compound  symmetry  functional  remark  total magnetic moment per atom [Bohr magnetons per atom]
Mn5Al  P-3m1  r2SCAN  -  0.60
lithium vanadium oxide Li3V5O8  R-3m  r2SCAN  -  0.10
Co4Ir  I4/m  r2SCAN  -  1.73
alpha-LiGaO2  R-3m  r2SCAN  -  0.00
PrSeBr  P21/c  r2SCAN+rVV10  4f moments left out  0.00
tungsten silicide W3Si4  I4/mmm  r2SCAN+rVV10  -  0.00
Cs2ZnSnTe4  I-42m  r2SCAN  -  0.00
CaFe2P2  I4/mmm  PBEsol  -  0.00
yttrium aluminum technetium oxide Y24Al7TcO48  P1  r2SCAN  the magnetic order is undecided  0.03
HfWRe intermetallic  I4mm  r2SCAN  -  0.00
RaNb8O14  Pbam  r2SCAN  -  0.00
strontium aluminum tungsten oxide Sr2AlWO6  Fm-3m  r2SCAN  -  0.10
yttrium aluminum silicide YAlSi  Cmcm  r2SCAN  -  0.00
Hf2N2S  Immm  r2SCAN  -  0.00
potassium samarium chloride K3SmCl6  R3  r2SCAN+rVV10  4f moments left out  0.00
beryllium cadmium tin arsenide BeCdSn2As4  I-4  r2SCAN  -  0.00
palladium tin antimonide Pd4SnSb  Pnma  r2SCAN  -  0.00
α-AlLiO2  R-3m  r2SCAN  -  0.00
K2Mn3F8  C2/m  r2SCAN+U  the magnetic order is undecided  1.15
hafnium niobium boride HfNb8B12  Immm  r2SCAN  -  0.00
TiB  Cmcm  r2SCAN+rVV10  -  0.00
CdGeN2  Pna21  r2SCAN  -  0.00
barium yttrium iron oxide Ba2YFe3O8  P4/mmm  r2SCAN  -  0.00
LaAu3Zn2 intermetallic  P6/mmm  r2SCAN  -  0.00